Simulation summary

WC predicts that cubic LaAlO3 (remark: doubtful) has a hole mass (harmonic mean over directions) of 0.889 m_e.
r2SCAN meta-GGA predicts that SiO2 (P6222) (at 4 GPa) (remark: doubtful) has a hole mass (harmonic mean over directions) of 3.000 m_e.
DFT (PBEsol) predicts that paraelectric LiNbO3 (R-3c) (at 8 GPa) (remark: doubtful) has a hole mass (harmonic mean over directions) of 0.815 m_e.
DFT-LDA gives Rb2AgSb (Cmcm) (+1.6% biaxial strain in the (100) plane) a hole mass (harmonic mean over directions) of 1.737 m_e.
DFT (PBEsol) predicts that beta-Ge3N4 (P63/m) (+2.4% biaxial strain in the (0001) plane, other dimensions held) (remark: doubtful) has a hole mass (harmonic mean over directions) of 3.389 m_e and an energy relative to the unstrained cell of 18.55 meV/atom.
GLLB-SC gives tetragonal PbTiO3 (-1.5% uniaxial strain along [110]) a hole mass (harmonic mean over directions) of 0.687 m_e.
DFT (PBEsol) gives Y2Zr2O7 pyrochlore (remark: doubtful) a hole mass (harmonic mean over directions) of 1.211 m_e.
DFT (PBEsol) gives Ga2InP3 (P3m1) (-2.25% biaxial strain in the (0001) plane, other dimensions held) a hole mass (harmonic mean over directions) of 0.226 m_e.
rev-vdW-DF2 predicts that ordered Ge0.5Sn0.5O (P4mm) (on the lattice of CdSnO2) has a hole mass (harmonic mean over directions) of 1.176 m_e.
DFT (PBEsol) predicts that NaTaO3 (R-3) (remark: doubtful) has a hole mass (harmonic mean over directions) of 2.341 m_e.
DFT (PBEsol) predicts that Ga3Al2P4As (Cm) (+2% uniaxial strain along [001]) has a hole mass (harmonic mean over directions) of 0.249 m_e, an energy relative to the unstrained cell of 3.667 meV/atom and a uniaxial stress, positive in tension of 2.920 GPa.
DFT (PBEsol) gives CdMgTe2 (P3m1) a hole mass (harmonic mean over directions) of 0.293 m_e.